First-principles data

compound, symmetry, case, theory, remark, result
MoNbN2, "P-6m2, no. 187", pressurized to 10 GPa, PBEsol, -, N(E) within ~0.2 eV of EF 0.360 states/eV per atom
OsBaSrO4, "I4mm, no. 107", -, r2SCAN, -, V/N 14 A^3/atom
PtZrGe, "F-43m, no. 216", -, LDA, -, electron effective mass 1.12 m_0
rhombohedral NbKO3, "R3m, no. 160", -, HSE06@PBE, -, calculated Eg (direct) 5.219 eV
Pt2HfSSe5, -, atomically thin sheet, r2SCAN, doubtful, E_vac − E_CBM 4.8 eV
VTiP2S6, -, atomically thin sheet, LDA, -, N(E) within ~0.2 eV of EF 0.326 states/eV per atom; spin polarization P close to the Fermi level -94.91 %; maximum local spin moment 1.351 μ_B
InScY2N4, "R3m, no. 160", -, r²SCAN+rVV10, -, electron effective mass 0.40 m_0
NiSi, "Pmmn, no. 59", under biaxial strain of +1.2% in the (010) plane, SevenNet-0 (machine-learned potential), doubtful: it relaxed to a cell whose proportions differ from the given one's by over 8%, E(ε) − E(0) 1.369 meV/atom; average in-plane stress (tensile positive) 1.272 GPa
NbBiK2O6, "Fm-3m, no. 225", -, PBE, -, Voigt–Reuss–Hill shear modulus 92.05 GPa; VRH Young's modulus 223.9 GPa; C11 300.6 GPa; C12 46.79 GPa; C44 74.08 GPa; Voigt-Reuss-Hill Poisson ratio ν_VRH 0.216
Sc2Ge2Te5, "P-3m1, no. 164", -, LDA, without LO-TO splitting, ω_max(Γ) 248 cm-1
TiMnLa2O6, "P4/mmm, no. 123", -, PBEsol, -, ρ_calc 6.835 g/cm^3; average nearest-neighbor distance ⟨dNN⟩ 2.072 Å; lattice parameter a 3.893 Å; unit-cell parameter c 7.639 Å; mean distance d_avg of the 6 nearest atoms from the Mn site 1.929 Å
Cr2YRbO6, "P4/mmm, no. 123", -3.6% strain applied along the [100] axis, r2SCAN, -, D(EF) 0.409 states/eV per atom; spin polarization P close to the Fermi level 100 %; maximum local spin moment 1.729 μ_B
CdLi2SiSe4, "I-4, no. 82", -, LDA, -, electron effective mass 0.23 m_0
Ga4As3P, Cm, -, LDA, -, directionally averaged hole effective mass (harmonic mean) 0.121 m_0
CuAl, "R-3m, no. 166", +2.4% strain applied along the [0001] axis, PW91, -, N(E) within ~0.2 eV of EF 0.306 states/eV per atom; Fermi-surface average of vF 9.448 10⁵ m/s; E(ε) − E(0) 5.445 meV/atom; uniaxial stress σ (positive in tension) 5.135 GPa
MoWCd2O8, "P2, no. 3", -, PBEsol, doubtful, directionally averaged hole effective mass (harmonic mean) 1.037 m_0
Ga3InTe4, "P3m1, no. 156", -, PBE+D3(BJ), -, ρ_calc 5.564 g/cm^3; average nearest-neighbor distance ⟨dNN⟩ 2.627 Å; lattice parameter a 4.124 Å; unit-cell parameter c 16.90 Å; mean distance d_avg of the 3 nearest atoms from the Te site 2.724 Å
1T-HfS2, P-3m1, "+2% uniaxial strain along [11-20], other dimensions held", HSE06@PBE, -, calculated Eg (direct) 2.799 eV
NiPt2Co, "I-4m2, no. 119", -, PBEsol, -, "N(E) within ~0.2 eV of EF 1.210 states/eV per atom; Fermi-surface average of vF 2.829 10⁵ m/s; spin polarization P close to the Fermi level -52.67 %; maximum local spin moment 1.827 μ_B; Drude ħω_p (rms average over x, y and z) 5.370 eV; in-plane Drude plasma frequency 5.578 eV"
WTaS4, "P-3m1, no. 164", -, PBE+D3(BJ), doubtful, N(E) within ~0.4 eV of EF 0.319 states/eV per atom
GaInPAs, "P-4m2, no. 115", under biaxial strain of +0.75% in the (001) plane, PBEsol, -, minimum optical phonon frequency ω_min at the Γ point (imaginary modes negative) 48.45 cm-1
SnMnS2, "C2/m, no. 12", -, PBE, -, ΔHf -0.4 eV atom⁻¹
Si2C3, I-4m2, +1.2% uniaxial strain along [001], r2SCAN, -, V/N 9 A^3/atom
Rh2Ag3LiO6, "C2/m, no. 12", +4.5% strain applied along the [001] axis, PBE, -, longest Rh–X distance (X = first-shell neighbor) 2.015 Å; average strain perpendicular to the loading direction -1.755 %